Calculated properties

Q: What does PET-OMat-S (machine-learned potential) give for a Fe atom occupying a W lattice site (site 2 of 2) in NbW$_2$Mo$_2$C$_5$ [#156] (1 of 8 replaced)?
A: The substitution energy is 1.9 eV.

Q: What does DFT-PBEsol give for Co$_2$Sb [#129] (remark: without LO-TO splitting)?
A: The top optical phonon is 254 cm-1.

Task: estimate the BLYP result for the (11-20) surface of LuYO3 [P3m1] (3.6 Å film).
Answer: ionization energy 4.3 eV

Q: What does vdW-DF-cx give for neutral H at an interstitial site in FeOCl-type titanium nitride bromide (24-atom host supercell) (remark: doubtful)?
A: The net spin moment of the cell is 0.001 μB and the largest spin moment on one atom is 0.000 μB.

Task: estimate the DFT-PBEsol result for the (11-20) surface of In2GaAlN4 [R3m] (8.3 Å film).
Answer: ionization energy 5.2 eV

Q: What does DFT-PBE give for a F atom occupying an O lattice site in Zn$_4$SO$_3$ [#215] (1 of 12 replaced)?
A: The lattice constant a is 4.851 Å, the mean distance from the doped site to its 4 nearest neighbours is 2.293 Å and the change in volume per atom is 2.091 %.

Q: What does PBE+D3(BJ) give for a 2D slab of CaCdCl$_4$ [#12] (2 ML)?
A: The cleavage energy is 0.2 J/m2.

Task: estimate the DFT-PBEsol result for a sheet of Ni2Ga2S4Br3Cl.
Answer: net moment 0.0 μB/atom

Task: estimate the DFT (r2SCAN) result for Ti$_8$C$_5$ [#166].
Answer: density of states within about 0.4 eV of the Fermi level 0.471 states/eV per atom

Task: estimate the HSEsol result for a Ni atom occupying a Ti lattice site (site 1 of 2) in BaSr$_2$Ti$_3$O$_9$ [#164] (Ni doping level: 16.7%).
Answer: theoretical gap between filled and empty levels 2.021 eV

Q: What does DFT-PBE give for a Sb atom occupying a Ge lattice site in GeMgSSe [#25] (1 of 8 replaced) (remark: doubtful: the k-points may have missed a band edge, or a crossing of bands)?
A: The theoretical widest gap near the Fermi level is 0.236 eV.

Q: What does revPBE+D3(BJ) give for a Cu atom occupying a Zn lattice site in MgZnSn$_2$O$_6$ [#146] (1 of 4 replaced)?
A: The net spin moment of the cell is 1 μB and the largest spin moment on one atom is 0.654 μB.

Q: What does MACE-MPA-0 (machine-learned potential) give for a (001)-oriented monoclinic hafnium oxide surface [#14] (t$_{film}$ = 10.5 Å)?
A: The surface energy is 1.2 J/m2.

Task: estimate the DFT-PBE result for Be substituting for Al in GaAl2As3 [Cm] (1 in 10).
Answer: theoretical widest gap near the Fermi level 1.403 eV and theoretical gap between filled and empty levels 0.000 eV

Task: estimate the DFT-PBEsol result for the (001) surface of CuP2 [P21/c] (10.3 Å film).
Answer: surface energy 1.3 J/m2

Q: What does DFT-PBEsol give for a (010)-oriented titanium monosilicide surface [#65] (t$_{film}$ = 10.3 Å)?
A: The density of states within about 0.2 eV of the Fermi level is 0.735 states/eV per atom.